Simulation summary

Mg2CdSc6Hg3 in Cmmm, on the lattice of Mg2CdSc6Zn3 | WC | calculated band gap Eg 0.00 eV
LaScZn2 in Fm-3m | HISS | calculated band gap Eg 0.00 eV
YTl2BiSeS3 in Pm | HLE17 | calculated band gap Eg 1.66 eV
Zr3FeRh2 in P4/mmm | PBEsol+SOC | calculated band gap Eg 0.00 eV
LiHgBiF6 in P3, +1% uniaxial strain along [0001], other dimensions held | DFT-LDA | calculated band gap Eg 3.02 eV
FrAu2CuSe2 in C2/m | hybrid DFT (HSE06) | calculated band gap Eg 2.15 eV
Zr2Mo3Ir in R-3m, +4.5% shear strain between [11-20] and [1-100] | optB88-vdW | calculated band gap Eg 0.00 eV
RuAl4 in P-6m2, on the lattice of AgAl4 | rSCAN | calculated band gap Eg 0.00 eV